DFT results

| crystal | symmetry | system | functional | remark | result |
|---|---|---|---|---|---|
| trigonal Hf$_4$S$_2$Se$_3$Te$_3$ | P3m1, #156 | - | optB88-vdW | - | electronic density of states near the Fermi level (within about 0.4 eV) 0.200 states/eV per atom |
| 1T-chromium ditelluride | - | substitutional selenium impurity at the tellurium site, 1 in 18 | rev-vdW-DF2 | - | electronic density of states near the Fermi level (within about 0.4 eV) 0.496 states/eV per atom; spin polarization P close to the Fermi level 44.43 %; total spin moment m$_s$ of the cell 21.72 Bohr magnetons; maximum site-projected spin moment 2.664 Bohr magnetons |
| monoclinic ordered Ga$_{0.5}$Al$_{0.5}$ | Pm, #6 | - | DFT (PBEsol) | doubtful | electronic density of states near the Fermi level (within about 0.4 eV) 0.331 states/eV per atom |
| triclinic AlBNAs | P1, #1 | - | DFT (r2SCAN) | - | electronic density of states near the Fermi level (within about 0.4 eV) 0.170 states/eV per atom |
| orthorhombic HfTiZr$_3$N$_5$ | Imm2, #44 | - | revPBE | - | electronic density of states near the Fermi level (within about 0.4 eV) 0.371 states/eV per atom; energy of mixing ΔE$_{mix}$ (reference states: Hf$_2$Zr$_3$N$_5$ and Ti$_2$Zr$_3$N$_5$, both in space group Immm) 1.799 meV/atom |
| orthorhombic W$_3$GeSi$_5$ | Fmm2, #42 | substitutional molybdenum impurity at the tungsten site (next to 1 Ge and 9 Si), 1 in 9 | DFT (r2SCAN) | - | electronic density of states near the Fermi level (within about 0.4 eV) 0.112 states/eV per atom |
| vanadium(III) oxychloride | - | nanosheet | DFT (LDA) | - | electronic density of states near the Fermi level (within about 0.4 eV) 0.769 states/eV per atom; spin polarization P close to the Fermi level 95.12 %; maximum site-projected spin moment 1.841 Bohr magnetons |
| TiSnSe4 | P2/m | - | DFT (r2SCAN) | - | electronic density of states near the Fermi level (within about 0.4 eV) 0.245 states/eV per atom |